| Compound | Symmetry | System | Method | Remark | Energy of substitution [eV] |
|---|---|---|---|---|---|
| La2RhSi3 | P6/mmm, #191 | Al(Si), 1 in 12 | GGA-PBEsol | - | 0.90 |
| Cu5Se2O | P2_1/m, #11 | S(Se), 1 in 8 | SG4 | doubtful: it includes the strain energy of another functional's geometry | -0.14 |
| Ba3Au2Zn2P4 | P-3m1, #164 | Ag(Zn), 1 in 8 | DFT-LDA | doubtful: it includes the strain energy of another functional's geometry | 0.31 |
| orthorhombic InS | Pnnm | Sc substituting for In, 1 in 16 | PET-OMat-S (machine-learned potential) | doubtful: it relaxed to a cell whose proportions differ from the given one's by over 8% | -1.70 |
| Mg8SiSn3 | Pm-3m | Ga substituting for Sn, 1 in 6 | r²SCAN | - | 0.50 |
| La12AgAl3 | P4/mmm, #123 | Ge(Al) (site 2 of 2), 1 in 6 | r²SCAN | - | -0.87 |
| HHgOF | P2_12_12_1, #19 | Zn(Hg), 1 in 8 | DFT-LDA | doubtful: it includes the strain energy of another functional's geometry | -2.25 |
| Ta2NbIr | P4_2/mmc, #131 | Pt(Ir), 1 in 8 | HSE | - | 0.22 |
| theta-MnN | I4/mmm | Cu substituting for Mn, 1 in 16 | GGA-PBEsol | - | 2.07 |
| Mg3Rh2PdIn3 | P-62m, #189 | Ag(Rh), 1 in 6 | r²SCAN | - | 0.91 |
| MgNb2Ir2 | P4/mbm, #127 | W(Nb), 1 in 12 | PET-OMat-S (machine-learned potential) | - | 0.83 |
| La2ScZn3Ga4 | C222 | Au substituting for Zn (4-fold site), 1 in 9 | GGA-PBEsol | - | -0.83 |
| SrO6Cl2 | Fdd2, #43 | S(Cl), 1 in 8 | r²SCAN | - | -4.06 |
| W3Mo | Fm-3m, #225 | Ta(W) (next to 8 W), 1 in 24 | HSE | doubtful | -0.47 |
| Sc3AgIn2 | P-3m1 | Cd substituting for Ag, 1 in 6 | HSE | - | 0.01 |
| α-WP2 | - | Y(W), 1 in 12 | GGA-PBEsol | - | 0.41 |
| Ta2W3Mo3 | Pmm2 | Nb substituting for Mo (next to 4 Mo, 2 Ta and 2 W), 1 in 12 | PET-MAD-S 1.6 (machine-learned potential) | - | -0.04 |
| BaAu2GeTe4 | I222, #23 | Al(Ge), 1 in 4 | r²SCAN | - | -1.00 |
| ScCoCuSn | F-43m, #216 | Au(Cu), 1 in 8 | vdW-DF2 | - | 0.02 |
| Cu2HfS2Se | P-1, #2 | Br(Se), 1 in 4 | GGA-PBEsol | - | 0.95 |
| ZrTiFe2 | P4/mmm | Mg substituting for Ti, 1 in 8 | r²SCAN | doubtful | 1.44 |
| Ta3Al | Pm-3n | Nb substituting for Ta, 1 in 24 | r2SCAN+rVV10 | doubtful: it includes the strain energy of another functional's geometry | -0.12 |
| Rh5PtAl6 | C2/m, #12 | Ge(Al) (next to 6 Al, 2 Pt and 6 Rh), 1 in 18 | BEEF-vdW | - | 1.82 |
| ScRh3Si7 | R-3c, #167 | In(Si) (9-fold site), 1 in 28 | r2SCAN+SOC | doubtful: it includes the strain energy of another functional's geometry | 0.93 |